First-principles data

Al3Ir3Ti2HfMg3 (Imm2) | DFT (LDA) (remark: doubtful: it includes the strain energy of another functional's geometry) | mixing energy relative to MgTiIrAl and MgHfIrAl in the F-43m structure 2.033 meV atom⁻¹